Task: estimate the r²SCAN result for TiTa2Mo in P4/mmm, No. 123.
Answer: mean Bader charge (Ti) 0.92 e, mean Bader charge (Ta) -0.12 e and mean Bader charge (Mo) -0.69 e

Q: What does r²SCAN give for CaLa2Ni2 in P4/mbm, No. 127?
A: The plasma frequency is 3.08 eV, the rms Fermi velocity is 3.24 ×10⁵ m/s, the resistivity times mean free path is 17.8 ×10⁻¹⁶ Ω m², the lowest plasma frequency is 3.00 eV, the highest plasma frequency is 3.23 eV and the resistivity times mean free path along best axis is 16.4 ×10⁻¹⁶ Ω m².

Task: estimate the r2SCAN+U result for TaMo2O6 in P42nm.
Answer: hole mass (in the ab plane) 1.9 m_e

Q: What does r2SCAN+rVV10 give for Cs2SrH4 in I4/mmm?
A: The electrons per atom (filled shells, Cs 5p) is 6.0, the band centre from the valence band top (filled shells, Cs 5p) is -7.99 eV, the electrons per atom (filled shells, H 1s) is 1.6 and the band centre from the valence band top (filled shells, H 1s) is -0.75 eV.

Task: estimate the r²SCAN result for LaMgNiCd in Cmc21, No. 36.
Answer: quadrupole coupling size (Mg) 2.84 MHz, highest NQR line (Mg) 0.840 MHz, field gradient Vzz (Ni) 8.72 ×10²¹ V/m², field gradient's asymmetry (Ni) 0.13, quadrupole coupling size (Ni) 34.2 MHz and highest NQR line (Ni) 17.1 MHz

Q: What does r²SCAN give for LaYNiCu in Amm2?
A: The unscreened plasma energy of free electrons is 3.69 eV, the least unscreened plasma energy over polarisations is 3.13 eV, the lowest plasmon is 12.17 eV, the plasmonic quality −ε1/ε2 at 633 nm is 0.20, the sunlight absorbed by an opaque piece is 39 % and the daylight through a 10 nm film is 27 %.

Task: estimate the r2SCAN+U shifted to the HSE06 gap result for NbVO4 in I41/a, No. 88.
Answer: refractive index at long wavelengths 2.42, electronic permittivity 5.83, refractive index at 589 nm 2.52, birefringence at long wavelengths 0.148, birefringence at 589 nm 0.168 and onset of direct absorption at 1 per μm 2.85 eV

Q: What does r²SCAN give for La5Ir2Pt in Cmcm, No. 63?
A: The nearest neighbours (La–Ir) is 2.79 Å and the nearest neighbours (La–Pt) is 2.93 Å.

Q: What does r²SCAN give for LaMg4Zn2 in P42/mnm, No. 136 (remark: elastically unstable)?
A: The elastic constant (C11) is 50.4 GPa, the elastic constant (C12) is 57.3 GPa, the elastic constant (C13) is 34.4 GPa, the elastic constant (C33) is 87.0 GPa, the elastic constant (C44) is 39.4 GPa and the elastic constant (C66) is 25.2 GPa.

Q: What does r²SCAN give for HfZrAsP in P63mc?
A: The plasma frequency is 3.04 eV, the rms Fermi velocity is 5.22 ×10⁵ m/s, the resistivity times mean free path is 30.2 ×10⁻¹⁶ Ω m², the lowest plasma frequency is 2.37 eV, the highest plasma frequency is 3.32 eV and the resistivity times mean free path along best axis is 26.1 ×10⁻¹⁶ Ω m².

Q: What does r²SCAN give for Mn2ZrSe4 in P4122, No. 91?
A: The net magnetic moment is 0.00 μB/atom.

Task: estimate the r²SCAN result for Ti6C4P in Cmcm, No. 63.
Answer: formation energy -1.08 eV/atom